First-principles data

BaB4S7 [Pmn21] / G₀W₀@r2SCAN, before the exciton / computed fundamental gap from G0W0 without electron–hole interaction: 4.20 eV
IrWO6 [P21/c] / r²SCAN / mean atomic volume: 13 Å³ per atom
AgCdAlTe3 [I-42d] / at 0 K, r2SCAN / maximum rij^S: 5.43 pm/V / clamped Pockels figure of merit n³r maximised over direction: 113.14 pm/V / largest clamped electro-optic figure of merit n³r/ε with ε along the field: 11.21 pm/V
BaFe2O4 [Cmc21] / r2SCAN+U (remark: without LO-TO splitting) / highest-frequency Γ mode without LO–TO splitting: 777 cm^-1
MgBe2Te3 [Cc] / r2SCAN+rVV10 / largest longitudinal-mode acousto-optic figure of merit: 5.25 10⁻¹⁵ s³/kg / largest Brillouin scattering figure of merit n⁷p²/ρv: 216.4 10⁻⁹ m² s/kg / mean refractive index change per unit pressure: 6.03 10⁻³ per GPa / maximum stress-optic constant C: 21 per TPa
Ga3AlBi4 [P-43m] / Boltzmann equation in r2SCAN / off-diagonal fraction κOD/κL at 300 K (BTE, r2SCAN): 0.48 % / average relative linewidth ⟨Γ/ω⟩ at 300 K from the r2SCAN phonon Boltzmann equation: 0.58 %
Hf2ZnC [P63/mmc] / r²SCAN / magnetization M: 0.0 μ_B/atom
Nb2Co3Si [P63/mmc] / r²SCAN / photon-energy span of the hyperbolic band: 0.00 eV / CIELAB chroma: 2 / CIE 1976 lightness (L*): 80.4 / a* (CIE 1976 L*a*b*): -1 / b* (yellowness/blueness): -1 / smallest principal plasma frequency ħω_p: 2.15 eV
full-Heusler Co2MnSi / r²SCAN / maximum on-site magnetic moment: 3.08 Bohr magnetons / spontaneous magnetization: 1.34 T / absolute value of the spin polarization at EF: 100 % / ferromagnetic stabilization energy relative to the lowest competing magnetic order: 182 meV per magnetic atom; vs lab value: ordered moment = 3.6 μB (L21, for Mn), saturation magnetisation = 1.27 T (full Heusler)
K5Bi2Sb2 [C2/m], (001) surface / r²SCAN / electron work function: 2.2 eV
SmCrB4 [Pbam], temperature: 300, mass of: Sm, mass: 24.0 / Boltzmann equation in r2SCAN, with Sm's mass set to 24 / average phonon linewidth-to-frequency ratio at 300 K from the r2SCAN Boltzmann transport equation with the mass of one element modified: 0.27 % / wave-like tunneling fraction of the lattice thermal conductivity at 300 K from the Boltzmann transport equation in r2SCAN with the mass of one element altered: 0.72 % / relative weight of four-phonon processes in the scattering of heat-conducting phonons at 300 K after changing the mass of one atomic species (r2SCAN Boltzmann transport): 0.70 % / mean free path Λ50 at which the normalized cumulative κ_lat reaches 0.5 (r²SCAN BTE, one element's mass modified, T = 300 K): 161.2 nm
SrB2O4 [Pbcn] / HSE06 / computed energy band gap: 6.8 eV
TaWB2 [Amm2] / r²SCAN / root mean square Fermi velocity: 7.13 10⁵ m/s / ωp,a: 6.57 eV / b-axis plasma frequency: 5.58 eV / ωp,c: 6.85 eV
K3In4Bi4 [Immm] / r2SCAN+rVV10 / mean atomic volume: 34 Å³ per atom
Zn2GeO4 [Pnma] / HSE06 / electronic part of the relative permittivity (εel): 3.07 / lowest optical phonon frequency ω_opt(Γ): 60 cm^-1 / max. Gamma-point phonon frequency (incl. LO/TO splitting): 843 cm^-1
(110)-oriented Mn3Fe20B6 surface [Fm-3m] / r²SCAN / surface formation energy: 2.5 J/m²
SrAl2Se4 [Cccm] / evGW0 / computed energy band gap: 5.0 eV
Ba2GeAs2 [P21/c] / DD-RSH-CAM with spin-orbit coupling / computed DD-RSH-CAM minimum direct gap minus fundamental gap: 0.26 eV
(010)-oriented Fe5Sn surface [Cmmm] / r2SCAN+rVV10 / electron work function: 4.5 eV
Er4Ni3Ir [Pmm2] / r²SCAN (remark: 4f moments left out) / magnetization M: 0.0 μ_B/atom
zinc-blende GaN [F-43m], carriers: electrons / PBEsol, with HSE06's band energies / electron mobility along the highest-mobility axis (full matrix elements): 2200 cm² V⁻¹ s⁻¹ / n-type weighted mobility μn(md*/m0)^(3/2): 190 cm² V⁻¹ s⁻¹ / electron momentum relaxation time: 250 fs / magnitude of the Seebeck coefficient at an electron concentration of 10¹⁸ cm⁻³ in that model: 250 uV/K / relative contribution of acoustic phonons to the resistivity for conduction electrons, to the nearest 5 per cent: 10 % / m*_DOS (electrons, HSE06 bands): 0.19 m0
laihunite (Fe3Si2O8) / HSE06 / computed minimum vertical gap between the valence and conduction bands: 1.43 eV
KBO2 [R-3c] / a fit to the RPA's screening (on r2SCAN's bands) / screening wave vector: 1.42 Å⁻¹
YSb3Te6 [R3m] / r2SCAN+rVV10 with the gap of HSE06, with independent particles / largest principal static electronic refractive index n(0): 5.29 / oscillator energy in the single-oscillator model of refractive index dispersion: 1.7 eV
TiFePd6 [P4/mmm] / Meep, on r2SCAN / ER of the wire-grid polarizer (WGP) at 365 nm: 32.2 dB / transmission of the wire grid at 365 nm: 73 %
As2Te2Se [R-3m] / r2SCAN+D4 / mean atomic volume: 27 Å³ per atom
(101)-oriented NdPd2O4 surface [I41/a] / r²SCAN / surface formation energy: 1.5 J/m²
Cs2AgNbSe4 [Fddd] / r²SCAN / computed energy band gap: 2.1 eV
(001)-oriented Ti3Te2 surface [I4/mmm] / r2SCAN+D4 / electron work function: 4.1 eV
AgIn2SbTe2 [I-4m2] / r2SCAN with independent particles and HSE06's gap, where absorption reaches 1 per μm / threshold energy hν for an absorption coefficient of 1 per micron: 0.70 eV
HgCd3Te4 [P-43m], temperature: 300, mass of: Hg, mass: 112.4 / Boltzmann equation in r2SCAN+rVV10, with Hg's mass set to 112.4 / wave-like tunneling fraction of the lattice thermal conductivity at 300 K from the Boltzmann transport equation in r2SCAN with the mass of one element altered: 7.00 % / relative weight of four-phonon processes in the scattering of heat-conducting phonons at 300 K after changing the mass of one atomic species (r2SCAN Boltzmann transport): 39.0 % / mean free path Λ50 at which the normalized cumulative κ_lat reaches 0.5 (r²SCAN BTE, one element's mass modified, T = 300 K): 32.0 nm / BTE-calculated LTC along the a axis at 300 K using r2SCAN with one element assigned a different mass: 1.77 W/(m K) / b-direction κph at 300 K from the Peierls–Boltzmann equation at the r²SCAN level, with one element assigned a different atomic mass: 1.77 W/(m K) / lattice thermal conductivity along the c axis at 300 K (BTE, r2SCAN, one element's mass modified): 1.77 W/(m K)
InZr4N3 [P63/mmc] / linear response in r2SCAN / electron-phonon coupling constant λ (r2SCAN): 0.36